Computed values

We ran PBEsol on Pb₆S₂Te₃Se in No. 5 (remark: doubtful: the cell and its end members may not have kept one structure) and found that its mixing energy relative to Pb₃SSe₂ and Pb₃STe₂ in the C2/m structure is 5.704 meV atom⁻¹.